{"formula": "bare W(110) slab", "case": "reaction C4H10N* + H2 → BuNH2 + H* at a full inhibitor layer of butylamine (bound by BuNH2 → C4H10N* + ½ H2; 6.1 per nm²), 1.48 nm² supercell, gas pressure 10 Pa", "xc": "transition-state theory on optB88-vdW//r2SCAN+rVV10", "remark": "r2SCAN+rVV10 missed its lab check on layers' densities and losses; a higher saddle may lie on the way; the loss may only thin the layer", "base-10 logarithm of the per-site net rate in s⁻¹ at 150 °C, assuming no competing reactions": -8.9, "base-10 logarithm of the per-site net rate in s⁻¹ at 250 °C, assuming no competing reactions": -4.6, "base-10 logarithm of the per-site net rate in s⁻¹ at 350 °C, assuming no competing reactions": -2.4, "base-10 logarithm of the per-site net rate in s⁻¹ at 450 °C, assuming no competing reactions": -1.6}
{"formula": "β-Si3N4(0001) with 6.0 OH and 6.0 NH per nm², carrying the product of O-H* + Mo(PhEt)2 → O-Mo(PhEt)(PhEt·H)*", "case": "reaction Mo(PhEt)(PhEt·H)* + H2 → MoH(PhEt)(PhEt·H)* + H* (with that H on an atom that held the fragment), 1.50 nm² supercell, gas pressure 10 Pa", "xc": "transition-state theory on HSE06-D3(BJ)//r2SCAN+rVV10", "remark": "not checked against measurements; a by-product's leaving isn't counted; a lower path may exist; a product has no bond to the surface, and might desorb; other bonds change too; the product can fall back, so it assumes a further step that takes 1 s; the reference surface relaxed to a lower form; the slab has a lower form; the surface rearranged as it relaxed", "base-10 logarithm of the per-site net rate in s⁻¹ at 150 °C, assuming no competing reactions": -8.2, "base-10 logarithm of the per-site net rate in s⁻¹ at 250 °C, assuming no competing reactions": -6.1, "base-10 logarithm of the per-site net rate in s⁻¹ at 350 °C, assuming no competing reactions": -6.0, "base-10 logarithm of the per-site net rate in s⁻¹ at 450 °C, assuming no competing reactions": -6.6}
{"formula": "bare Ru(0001)", "case": "reaction Ru(tmm)(CO)3 → Ru(tmm)(CO)2* + CO* (Ru(tmm)(CO)3 = tricarbonyl(trimethylenemethane)ruthenium) at a full inhibitor layer of butyltrihydroxysilane (bound by Si(nBu)(OH)3 → SiC4H11O3* + ½ H2; 5.1 per nm²), less one molecule per cell,, 1.57 nm² cell, gas at 10 Pa", "xc": "transition-state theory on rev-vdW-DF2//r2SCAN+rVV10", "remark": "not checked against measurements; from a constrained structure, not a true saddle; the product can fall back, so it assumes a further step that takes 1 s; the reference layer relaxed to a lower form; the top may be a constrained point on the way into the layer; with estimated vibrations", "base-10 logarithm of the per-site net rate in s⁻¹ at 150 °C, assuming no competing reactions": -22.4, "base-10 logarithm of the per-site net rate in s⁻¹ at 250 °C, assuming no competing reactions": -20.8, "base-10 logarithm of the per-site net rate in s⁻¹ at 350 °C, assuming no competing reactions": -19.8}
{"formula": "bare Co(0001) slab", "case": "reaction CoCp2 → C10H9Co* + H* (by C-H scission; CoCp2 = bis(cyclopentadienyl)cobalt) at a full inhibitor layer of butanethiol (bound by BuSH → C4H9S* + ½ H2; 6.1 per nm²), less one molecule per cell,, 1.47 nm² supercell, gas pressure 10 Pa", "xc": "transition-state theory on r2SCAN+rVV10", "remark": "not checked against measurements; a higher saddle may lie on the way; an unconfirmed saddle; assumes that the H is carried off; with estimated vibrations", "base-10 logarithm of the per-site net rate in s⁻¹ at 150 °C, assuming no competing reactions": -10.6, "base-10 logarithm of the per-site net rate in s⁻¹ at 250 °C, assuming no competing reactions": -8.9, "base-10 logarithm of the per-site net rate in s⁻¹ at 350 °C, assuming no competing reactions": -7.6}
{"formula": "bare Mo(110) slab", "case": "reaction MoO2Cl2 → MoO2Cl* + Cl* at a full inhibitor layer of octylphosphonic acid (bound by OctPO3H2 → PC8H18O3* + ½ H2; 5.9 per nm²), 1.54 nm² supercell, gas pressure 10 Pa", "xc": "transition-state theory on optB88-vdW//r2SCAN+rVV10", "remark": "not checked against measurements; from a constrained structure, not a true saddle; its electronic state is in doubt; the final products' energy is unknown; the inhibitors move aside, over an unknown barrier; the top may be a constrained point on the way into the layer; with estimated vibrations", "base-10 logarithm of the per-site net rate in s⁻¹ at 250 °C, assuming no competing reactions": -62.7, "base-10 logarithm of the per-site net rate in s⁻¹ at 400 °C, assuming no competing reactions": -48.9, "base-10 logarithm of the per-site net rate in s⁻¹ at 550 °C, assuming no competing reactions": -40.1}
{"formula": "bare Cu(111) slab", "case": "reaction AlEt3 → AlEt2* + Et* (AlEt3 = triethylaluminium) at a full inhibitor layer of butanethiol (bound by BuSH → C4H9S* + ½ H2; 6.1 per nm²), 1.48 nm² supercell, gas pressure 10 Pa", "xc": "transition-state theory on r2SCAN+rVV10", "remark": "not checked against measurements; a higher saddle may lie on the way; a surface atom is drawn up, over an unknown barrier; an inhibitor lifts off the surface, over an unknown barrier; from a constrained structure, not a true saddle; includes a rearrangement of the surface; the inhibitors move aside, over an unknown barrier; the product can fall back, so it assumes a further step that takes 1 s; the top may be a constrained point on the way into the layer; with estimated vibrations", "base-10 logarithm of the per-site net rate in s⁻¹ at 150 °C, assuming no competing reactions": -36.4, "base-10 logarithm of the per-site net rate in s⁻¹ at 250 °C, assuming no competing reactions": -32.0, "base-10 logarithm of the per-site net rate in s⁻¹ at 350 °C, assuming no competing reactions": -29.0}
{"formula": "amorphous HfO2 with 6.7 OH/nm²", "case": "reaction O-H* + HfCp(NMe2)3 → O-Hf(C5H5)(NMe2)2* + HNMe2 (HfCp(NMe2)3 = (cyclopentadienyl)tris(dimethylamido)hafnium) at a full inhibitor layer of trimethoxy(phenyl)silane (bound by SiPh(OMe)3 + H* → SiC8H11O2* + CH4O; 2.5 per nm²), less one molecule per cell,, 1.19 nm² supercell, gas pressure 10 Pa", "xc": "transition-state theory on HSE06-D3(BJ)//r2SCAN+rVV10", "remark": "not checked against measurements; a surface atom is drawn up, over an unknown barrier; an unconfirmed saddle; one patch of a glass that a learned potential made; the reference layer relaxed to a lower form; the top may be a constrained point on the way into the layer; with estimated vibrations", "base-10 logarithm of the per-site net rate in s⁻¹ at 150 °C, assuming no competing reactions": -9.3, "base-10 logarithm of the per-site net rate in s⁻¹ at 250 °C, assuming no competing reactions": -8.4, "base-10 logarithm of the per-site net rate in s⁻¹ at 350 °C, assuming no competing reactions": -7.8}
{"formula": "a-SiO2 at 4.1 OH nm⁻² with surface-bound O-MoH(C5H5)2* from the Cp2MoH2 + O-H* step with H2 elimination", "case": "reaction MoH(C5H5)2* + H2 → MoH2(C5H5)2* + H* (with that H on an atom that held the fragment, and then MoC10H12 leaves to the gas), 1.45 nm² supercell, gas pressure 10 Pa", "xc": "transition-state theory on r2SCAN+rVV10", "remark": "not checked against measurements; an approximate top, which may be no true saddle; an upper limit; one patch of a glass that a learned potential made; the precursor's own reaction is doubtful; the slab has a lower form", "base-10 logarithm of the per-site net rate in s⁻¹ at 150 °C, assuming no competing reactions": -10.2, "base-10 logarithm of the per-site net rate in s⁻¹ at 250 °C, assuming no competing reactions": -7.6, "base-10 logarithm of the per-site net rate in s⁻¹ at 350 °C, assuming no competing reactions": -5.8, "base-10 logarithm of the per-site net rate in s⁻¹ at 450 °C, assuming no competing reactions": -4.5}
{"formula": "Si(100)-(2×1), with one H on each dimer atom, carrying the product of MoOF4 → MoOF4* (with new covalent bonds, with further changes of bonds)", "case": "reaction MoF4(μ-O)* + H2 → MoHF3(μ-O)* + HF, 1.18 nm² supercell, gas pressure 10 Pa", "xc": "transition-state theory on optB88-vdW//r2SCAN+rVV10", "remark": "not checked against measurements; a higher saddle may lie on the way; other bonds change too; the precursor's own reaction is doubtful; the saddle may be that of another motion", "base-10 logarithm of the per-site net rate in s⁻¹ at 150 °C, assuming no competing reactions": -4.9, "base-10 logarithm of the per-site net rate in s⁻¹ at 250 °C, assuming no competing reactions": -3.0, "base-10 logarithm of the per-site net rate in s⁻¹ at 350 °C, assuming no competing reactions": -1.8, "base-10 logarithm of the per-site net rate in s⁻¹ at 450 °C, assuming no competing reactions": -1.0}
{"formula": "amorphous WO3 with 4.1 OH/nm² (model of the native oxide on W)", "case": "reaction Mo(MeCp)(CO)2(NO) → Mo(MeCp)(CO)(NO)* + CO (Mo(MeCp)(CO)2(NO) = dicarbonyl(methylcyclopentadienyl)(nitrosyl)molybdenum), 1.46 nm² supercell, gas pressure 10 Pa", "xc": "transition-state theory on HSE06-D3(BJ)//r2SCAN+rVV10", "remark": "r2SCAN+rVV10 missed its lab check on sticking probabilities; a lower path may exist; its electronic state is in doubt; one patch of a glass that a learned potential made; with estimated vibrations", "base-10 logarithm of the per-site net rate in s⁻¹ at 150 °C, assuming no competing reactions": -9.2, "base-10 logarithm of the per-site net rate in s⁻¹ at 250 °C, assuming no competing reactions": -7.7, "base-10 logarithm of the per-site net rate in s⁻¹ at 350 °C, assuming no competing reactions": -6.7, "base-10 logarithm of the per-site net rate in s⁻¹ at 450 °C, assuming no competing reactions": -5.9}
{"formula": "clean (100)-oriented TiN surface", "case": "reaction [CH3O3S]* + MoCl5 → Cl* + [CH3O3S]MoCl4* at a full inhibitor layer of methanesulfonic acid (bound by MeSO3H → CH3SO3* + ½ H2; 5.6 per nm²), 1.78 nm² supercell, gas pressure 10 Pa", "xc": "transition-state theory on optB88-vdW//r2SCAN+rVV10", "remark": "not checked against measurements; from a constrained structure, not a true saddle; the adsorbed precursor is ionized, so this holds only at about one per cell; the final products' energy is unknown; with estimated vibrations", "base-10 logarithm of the per-site net rate in s⁻¹ at 250 °C, assuming no competing reactions": -38.0, "base-10 logarithm of the per-site net rate in s⁻¹ at 400 °C, assuming no competing reactions": -30.1, "base-10 logarithm of the per-site net rate in s⁻¹ at 550 °C, assuming no competing reactions": -25.0}
{"formula": "(2×1)-reconstructed Si0.5Ge0.5(100) with each dimer atom capped by one H", "case": "reaction Ge-H* + PH2(tBu) → Ge-PH2* + isobutane (PH2(tBu) = (tert-butyl)phosphine), 1.22 nm² supercell, gas pressure 10 Pa", "xc": "transition-state theory on r2SCAN+rVV10", "remark": "this method missed its lab check on sticking probabilities; a lower path may exist; a structure isn't fully relaxed; one random arrangement of the alloy; with estimated vibrations", "base-10 logarithm of the per-site net rate in s⁻¹ at 150 °C, assuming no competing reactions": -30.7, "base-10 logarithm of the per-site net rate in s⁻¹ at 250 °C, assuming no competing reactions": -24.9, "base-10 logarithm of the per-site net rate in s⁻¹ at 350 °C, assuming no competing reactions": -20.8, "base-10 logarithm of the per-site net rate in s⁻¹ at 450 °C, assuming no competing reactions": -17.9}